First-principles data

IrOsVMg (space group #216) | DFT-r2SCAN | rigidity modulus: 132 GPa | Young's modulus (Y): 336 GPa
SiOSe3 (space group #144), nitrogen-on-oxygen substitution (N_O) | r²SCAN+rVV10, against HSE06's band edges | acceptor transition level relative to the valence band maximum: 0.82 eV | distance of the deepest charge transition level from the closer band edge: 0.82 eV | E_peak of the acceptor emission: 1.55 eV | classical capture barrier height in the configuration coordinate diagram: 1.76 eV
PbAs4O12 (space group R-3) | DFT-r2SCAN | calculated band-gap energy: 2.47 eV
Hf3Sc2Si3(11-22) surface (space group #193) | DFT-r2SCAN | surface energy σ: 1.77 J/m2
NbVO5 (space group Pnma) | r²SCAN+rVV10 | formation enthalpy: -2.72 eV/atom
Al3In2As5 (space group #31) | r²SCAN+rVV10 | rigidity modulus: 37 GPa | Young's modulus (Y): 95 GPa
Rh2Mn2Sb (space group #129) | DFT-PBEsol | magnetic moment: 0.00 μ_B/atom
Cs2C2O4 (space group Pbam) | DFT-r2SCAN | magnetic moment: 0.00 μ_B/atom
LuLi3O3 (space group #11) | DFT-r2SCAN | calculated band-gap energy: 4.98 eV
Mo2NbNi6SbO17 (space group #146) | r²SCAN+U+rVV10 (remark: the magnetic order is undecided) | highest magnetic moment on any atom: 1.71 μB | J_s: 0.15 T | ferromagnetic stabilization energy relative to the lowest competing magnetic order: -7 meV per magnetic atom
Ag3TaS4 (space group I-42m) | DFT-r2SCAN | magnetic moment: 0.00 μ_B/atom
IrMg2O4 (space group #74), neutral oxygen vacancy (V_O) | DFT-r2SCAN | M_tot(with vacancy) − M_tot(pristine): 0.00 μB
AlIn2K3Te6 (space group #140) | r²SCAN with spin-orbit coupling | Rashba-like share of the spin pattern at the bottom of the conduction band (r2SCAN meta-GGA): 0.00 % | valley splitting at the valence band maximum (r2SCAN): 0.000 meV
chalcopyrite beryllium silicon nitride (space group #122) | DFT-r2SCAN | optical dielectric constant calculated with r2SCAN: 4.29
Zr3C2Po (space group #194) | DFT-r2SCAN | magnetic moment: 0.00 μ_B/atom
Al2BaLi2O2N2 (space group #83) | DFT-r2SCAN | magnetic moment: 0.00 μ_B/atom
IrSc2BaGe (space group #129) | DFT-r2SCAN | cell volume per atom: 27.4 Å^3/atom
AlOCl (space group Pmmn) | r²SCAN+rVV10 | magnetic moment: 0.00 μ_B/atom
CrCa2N3 (space group #15) | DFT-r2SCAN | incompressibility: 99 GPa
AgLaTe2 (space group #113) | r²SCAN+rVV10 | mass per unit volume: 6.28 g/cc | energy above the lowest-energy combination of other phases: 83 meV atom⁻¹ | cohesive energy: 4.23 eV/atom
GeNb2Mo2S8 (space group #14) | DFT-HSE06 | calculated lowest direct bandgap: 1.33 eV | calculated E_gap with SO coupling: 1.29 eV
PaInO3 (space group #221) | DFT-r2SCAN | calculated lowest direct bandgap: 2.53 eV
RePtN2 (space group #194) | DFT-PBEsol | magnetic moment: 0.00 μ_B/atom
Sr2GeO4 (space group Pnma) | DFT-r2SCAN | formation enthalpy: -2.72 eV/atom